Compound & Space group & Method & Unsigned quadrupole coupling constant (QCC) of Ru [MHz] & Highest pure quadrupole resonance frequency of ruthenium [MHz] \\
\hline
NiRuSb$_4$ & P2/m & r²SCAN & 126 & 35.6 \\